Calculated properties

Formula & Case & Theory & Remark & Ga 1s XPS binding energy shift (initial-state approximation) referenced to the mean of all Ga sites in the defect-free film [eV] & Initial-state Ga 1s core-level binding energy shift relative to the same atom in the defect-free structure [eV] \\
\hline
a-InGaO (In:Ga = 1:5) & Ga atom (bonded to 4 O; 2.81 Å from the defect) at interstitial H (charge -1; as H on metal; nearest metals In at 1.8 Å, In at 2.0 Å, Ga at 2.8 Å, Ga at 2.8 Å and In at 3.2 Å) & r²SCAN & not checked against measurements; a learned potential made the glass; usually not the lowest form at this charge; includes a lasting rearrangement of the glass; without the cell's charged background, about 0.2 eV higher per unit of positive charge; with the core hole its sign may differ & 0.03 & -0.02 \\
a-InGaO (In:Ga = 1:2) & Ga atom (neighbours O at 1.91, 1.97, 2.04, 2.09 and 2.34 Å; H at 1.65 Å; nearest metal Ga at 3.04 Å; 1.65 Å from the defect) at interstitial H (charge -1; as H on metal; nearest metals Ga at 1.7 Å, Ga at 1.9 Å, In at 3.3 Å, Ga at 3.4 Å and Ga at 3.4 Å) & r²SCAN & not checked against measurements; a learned potential made the glass; usually not the lowest form at this charge; without the cell's charged background, about 0.2 eV higher per unit of positive charge; with the core hole its sign may differ & -0.10 & -0.02 \\
a-GaZnO (Ga:Zn = 5:1) & Ga atom (bonded to 5 O; 3.93 Å from the defect) at interstitial H (charge -1; as a hydroxyl; nearest metals Ga at 2.4 Å, Ga at 2.6 Å, Zn at 2.6 Å, Ga at 2.7 Å and Zn at 2.9 Å) & r²SCAN & not checked against measurements; a learned potential made the glass; metals trap two of the electrons; includes a lasting rearrangement of the glass; without the cell's charged background, about 0.2 eV higher per unit of positive charge; with the core hole its sign may differ & 0.56 & 0.17 \\
Ga$_2$O$_3$ in the amorphous phase & Ga atom (bonded to 5 O; 2.94 Å from the defect) at interstitial H (charge -1; as a hydroxyl; nearest metals Ga at 2.4 Å, Ga at 2.6 Å, Ga at 2.8 Å, Ga at 2.8 Å and Ga at 2.9 Å) & r²SCAN & not checked against measurements; a learned potential made the glass; metals trap two of the electrons; without the cell's charged background, about 0.2 eV higher per unit of positive charge; with the core hole its sign may differ & 0.08 & -0.23 \\
amorphous phase of In-Ga-Zn-O with 1:4:1 cation stoichiometry & Ga atom (bonded to 4 O; to 5 O without the defect; 3.84 Å from the defect) at interstitial H (charge -1; as a hydroxyl; nearest metals Zn at 2.4 Å, Ga at 2.5 Å, In at 2.6 Å, Zn at 2.7 Å and Zn at 2.7 Å) & r²SCAN & not checked against measurements; a learned potential made the glass; it may ionize in a larger cell; metals trap two of the electrons, and in HSE06 such forms are almost never as stable as charge +1; without the cell's charged background, about 0.2 eV higher per unit of positive charge; with the core hole its sign may differ & 0.51 & 0.57 \\
amorphous In-Ga-Zn oxide (In:Ga:Zn = 2:3:1) & Ga atom (bonded to 4 O; 3.29 Å from the defect) at an O vacancy (charge +2; the missing O was bonded to 2 In and 2 Ga; nearest metals Ga at 2.2 Å, In at 2.4 Å, In at 2.5 Å, Ga at 3.0 Å and Ga at 3.3 Å) & r²SCAN & not checked against measurements; a learned potential made the glass; without the cell's charged background, about 0.2 eV higher per unit of positive charge; with the core hole its sign may differ & 0.01 & 0.09 \\